{"formula": "Ca₃Pt₂P₄", "sg": "C2/m", "xc": "r²SCAN", "absorptive part of the interband relative permittivity at 3 eV": 11, "absorptive part of the interband relative permittivity at 5 eV": 6.5}
{"formula": "GeP", "sg": "P3̄m1", "xc": "r2SCAN+rVV10", "absorptive part of the interband relative permittivity at 0.5 eV": 0.02, "absorptive part of the interband relative permittivity at 0.75 eV": 4.8, "absorptive part of the interband relative permittivity at 1 eV": 13, "absorptive part of the interband relative permittivity at 1.25 eV": 17, "absorptive part of the interband relative permittivity at 1.5 eV": 24, "absorptive part of the interband relative permittivity at 2 eV": 27}
{"formula": "Sc₃PtAl₃Si₂", "sg": "P6̄2m", "xc": "r²SCAN", "absorptive part of the interband relative permittivity at 3 eV": 15, "absorptive part of the interband relative permittivity at 5 eV": 8.9}
{"formula": "Y₃Cu₄Ge₄", "sg": "Immm", "xc": "r²SCAN", "absorptive part of the interband relative permittivity at 3 eV": 12, "absorptive part of the interband relative permittivity at 5 eV": 9.5}
{"formula": "LaPtZn", "sg": "P6̄m2", "xc": "r²SCAN", "absorptive part of the interband relative permittivity at 3 eV": 9.8, "absorptive part of the interband relative permittivity at 5 eV": 4.4}
{"formula": "LaNiIrSnP", "sg": "P4/nmm", "xc": "r²SCAN", "absorptive part of the interband relative permittivity at 0.5 eV": 17, "absorptive part of the interband relative permittivity at 0.75 eV": 14, "absorptive part of the interband relative permittivity at 1 eV": 18, "absorptive part of the interband relative permittivity at 1.25 eV": 20, "absorptive part of the interband relative permittivity at 1.5 eV": 21, "absorptive part of the interband relative permittivity at 2 eV": 25}
{"formula": "BaRh₃Ge₂", "sg": "Imma", "xc": "r²SCAN", "absorptive part of the interband relative permittivity at 3 eV": 8.9, "absorptive part of the interband relative permittivity at 5 eV": 7.2}
{"formula": "La₃Ru₂Ge₇", "sg": "Cmmm", "xc": "r²SCAN", "absorptive part of the interband relative permittivity at 3 eV": 13, "absorptive part of the interband relative permittivity at 5 eV": 10}
{"formula": "YMgNiPd", "sg": "F4̄3m", "xc": "r²SCAN", "absorptive part of the interband relative permittivity at 0.5 eV": 84, "absorptive part of the interband relative permittivity at 0.75 eV": 25, "absorptive part of the interband relative permittivity at 1 eV": 14, "absorptive part of the interband relative permittivity at 1.25 eV": 11, "absorptive part of the interband relative permittivity at 1.5 eV": 10, "absorptive part of the interband relative permittivity at 2 eV": 8.7}
{"formula": "Sc₂ZrRh", "sg": "P4/mmm", "xc": "r²SCAN", "absorptive part of the interband relative permittivity at 3 eV": 9.8, "absorptive part of the interband relative permittivity at 5 eV": 8.1}
{"formula": "PrCo4B", "sg": "P6/mmm", "xc": "r²SCAN", "absorptive part of the interband relative permittivity at 3 eV": 16, "absorptive part of the interband relative permittivity at 5 eV": 7.4}
{"formula": "Ca₄MgPd₅", "sg": "P4/mmm", "xc": "r²SCAN", "absorptive part of the interband relative permittivity at 3 eV": 5.2, "absorptive part of the interband relative permittivity at 5 eV": 3.6}
{"formula": "Y₂HfIr₄Ga₃", "sg": "P4̄m2", "xc": "r²SCAN", "absorptive part of the interband relative permittivity at 0.5 eV": 59, "absorptive part of the interband relative permittivity at 0.75 eV": 39, "absorptive part of the interband relative permittivity at 1 eV": 25, "absorptive part of the interband relative permittivity at 1.25 eV": 22, "absorptive part of the interband relative permittivity at 1.5 eV": 23, "absorptive part of the interband relative permittivity at 2 eV": 17}
{"formula": "Ta₄CTe₅", "sg": "C2/m", "xc": "r²SCAN", "absorptive part of the interband relative permittivity at 3 eV": 12, "absorptive part of the interband relative permittivity at 5 eV": 9.7}
{"formula": "Ba2MgIn6", "sg": "P-3m1", "xc": "r²SCAN", "absorptive part of the interband relative permittivity at 0.5 eV": 113, "absorptive part of the interband relative permittivity at 0.75 eV": 71, "absorptive part of the interband relative permittivity at 1 eV": 37, "absorptive part of the interband relative permittivity at 1.25 eV": 24, "absorptive part of the interband relative permittivity at 1.5 eV": 23, "absorptive part of the interband relative permittivity at 2 eV": 21}
{"formula": "CuAu₄Zn₃", "sg": "I4/mmm", "xc": "r²SCAN", "absorptive part of the interband relative permittivity at 3 eV": 9.9, "absorptive part of the interband relative permittivity at 5 eV": 4.5}
{"formula": "Ca2Pt5Ge3", "sg": "Ibam", "xc": "r²SCAN", "absorptive part of the interband relative permittivity at 3 eV": 10, "absorptive part of the interband relative permittivity at 5 eV": 6.6}
{"formula": "ScMgFe4", "sg": "F-43m", "xc": "r²SCAN", "absorptive part of the interband relative permittivity at 3 eV": 13, "absorptive part of the interband relative permittivity at 5 eV": 5.9}
{"formula": "Mg₃RhIr₂Ga₃", "sg": "P6̄2m", "xc": "r²SCAN", "absorptive part of the interband relative permittivity at 3 eV": 12, "absorptive part of the interband relative permittivity at 5 eV": 8.8}
{"formula": "Au₄In₂SnBi", "sg": "Fmmm", "xc": "r²SCAN", "absorptive part of the interband relative permittivity at 0.5 eV": 104, "absorptive part of the interband relative permittivity at 0.75 eV": 38, "absorptive part of the interband relative permittivity at 1 eV": 22, "absorptive part of the interband relative permittivity at 1.25 eV": 20, "absorptive part of the interband relative permittivity at 1.5 eV": 24, "absorptive part of the interband relative permittivity at 2 eV": 25}
{"formula": "SrMo₂Ge₂C", "sg": "P4/mmm", "xc": "r²SCAN", "absorptive part of the interband relative permittivity at 3 eV": 16, "absorptive part of the interband relative permittivity at 5 eV": 8.3}
{"formula": "Mg5InGa2", "sg": "Imm2", "xc": "r²SCAN", "absorptive part of the interband relative permittivity at 3 eV": 8.2, "absorptive part of the interband relative permittivity at 5 eV": 1.3}
{"formula": "Ni₄InSi", "sg": "Pmc2₁", "xc": "r²SCAN", "absorptive part of the interband relative permittivity at 3 eV": 9.7, "absorptive part of the interband relative permittivity at 5 eV": 9.5}
{"formula": "Sc₄C₂ON", "sg": "I4̄m2", "xc": "r²SCAN", "absorptive part of the interband relative permittivity at 0.5 eV": 21, "absorptive part of the interband relative permittivity at 0.75 eV": 16, "absorptive part of the interband relative permittivity at 1 eV": 10, "absorptive part of the interband relative permittivity at 1.25 eV": 8.7, "absorptive part of the interband relative permittivity at 1.5 eV": 7.5, "absorptive part of the interband relative permittivity at 2 eV": 6.5}